| crystal | functional | volume [Å³ per atom] |
|---|---|---|
| L12 Cu3Al | DFT (PBEsol) | 12.0 |